Computed values

At the r2SCAN+rVV10 level, Li4Zn7Ge3P10 [C2] shows a density of 4.00 g/cm³, an energy above competing phases of 40 meV/atom and a cohesive energy of 3.17 eV/atom.
At the a learned potential, quasi-harmonic to first order, on a structure that the potential relaxed and DFT didn't level, ZrC [Fm-3m] shows a thermal expansion along c at 300 K by a learned potential of 5.3 10⁻⁶/K. Experiment gives it a linear thermal expansion coefficient of 6.73 10⁻⁶/K (B1).
According to optB86b-vdW, Li2PdPt [#187] has a density of 9.55 g/cm³ and an energy above competing phases of 6 meV/atom.
At the r2SCAN+rVV10 level, Ra2Pt2I [#194] (remark: the magnetic order is undecided) shows a net moment of 0.04 μB per atom.
According to HSE06, CsCuCdI6 [#3] has a computed least direct gap of 1.80 eV.
At the r2SCAN+rVV10 level, Lu2SbO2 [I4/mmm] shows a volume of 18.2 Å³ per atom.
At the r²SCAN level, NaTlO [#11] shows an electronic permittivity by r2SCAN of 5.45.
At the r²SCAN level, HgWO4 [#15] shows a hole mass in the heaviest direction of 2.39 mₑ, a holes' distance to the next band at their edge of 0.17 eV, an electrons' least distance to the next band, among the states near their edge of 0.10 eV, a holes' least distance to the next band, among the states near their edge of 0.00 eV, a mean mass of the heavier carrier of 1.33 mₑ and a ratio of the heavier carrier's mean mass to the lighter one's of 1.67.
According to PBE, Hf3CON [Imm2] has a volume of 12.2 Å³ per atom.
According to r2SCAN+rVV10, MgBe2Cl6 [#68] has a volume of 21.5 Å³ per atom.
At the r2SCAN+rVV10 level, BaSrPb [#62] shows an energy of formation of -0.76 eV per atom.
According to DD-r2SCANH with spin-orbit coupling, NaCaYSe3 [Imm2] has a computed band gap of 2.97 eV.
According to r²SCAN, NaBO2 [#14] has a highest vibration at Γ, without the longitudinal shift of 1519 cm⁻¹, a frequency of the strongest Raman line above 50 cm⁻¹ of 1519 cm⁻¹, a scattering efficiency of the strongest Raman line above 50 cm⁻¹ of 21.4 10⁻⁹ per cm and steradian, a scattering efficiency of all the Raman lines above 50 cm⁻¹, longitudinal ones aside of 70.6 10⁻⁹ per cm and steradian and a share of the strongest Raman line in the area of all above 50 cm⁻¹, longitudinal ones aside of 30 %.
At the PBEsol level, Mo2N [#194] shows an energy of formation of -0.41 eV per atom. In experiments on Mo2N (phase not stated), the formation enthalpy is -19.5 kcal/mol, or -0.282 eV/atom (298.15 K, combustion calorimetry).
At the r²SCAN level, Li2AlGe3 [#115] shows an energy of formation of -0.15 eV per atom.
According to PBEsol, harmonic, TaCO4 [#65] has a lowest optical phonon at Γ (negative if imaginary) by PBEsol of 53 cm⁻¹, a highest phonon at Γ without the LO shift by PBEsol of 1698 cm⁻¹, a lowest phonon among the waves that double the cell (negative if imaginary) by PBEsol of 3 cm⁻¹, a most imaginary phonon (negative, or 0 if there is none) by PBEsol of 0 cm⁻¹, a top of the phonon spectrum by PBEsol of 1778 cm⁻¹ and a mean phonon frequency by PBEsol of 508 cm⁻¹.
According to r²SCAN, Na8PdBi7Sb2 [#123] has a density of 6.80 g/cm³, an energy above competing phases of 42 meV/atom, a cohesive energy of 2.24 eV/atom and a states at Fermi level of 0.37 per eV per atom.
At the r²SCAN level, LiNbO3-type ZnTiO3 [#161] (temperature: 300) shows a lattice thermal conductivity in its best direction at 300 K by the Boltzmann equation in r2SCAN of 5.70 W/(m K), a lattice thermal conductivity in its worst direction at 300 K by the Boltzmann equation in r2SCAN of 5.02 W/(m K), a ratio of the best direction's lattice thermal conductivity to the worst's at 300 K by the Boltzmann equation in r2SCAN of 1.14, a mean lattice thermal conductivity with one isotope of each element at 300 K by the Boltzmann equation in r2SCAN of 5.29 W/(m K), a mean width of the phonons, as a share of their frequency, in r2SCAN at 300 K of 3.4 % and a share of the lattice thermal conductivity that is tunnelling between modes at 300 K by the Boltzmann equation in r2SCAN of 11 %.
According to PBEsol, TaSb [P-6m2] has a net moment of 0.00 μB per atom.
At the r²SCAN level, KYPd2As2 [#194] shows an energy of formation of -0.90 eV per atom.
At the r²SCAN level, RbNbIF5 [#1] shows a volume of 24.5 Å³ per atom.
According to r²SCAN, LiBaAuSb2 [#129] has a volume of 27.0 Å³ per atom.
According to r2SCAN+rVV10, RuGa2 [#139] has a volume of 13.8 Å³ per atom.
At the PBEsol level, KAcO2 [#194] shows a computed least direct gap of 3.51 eV.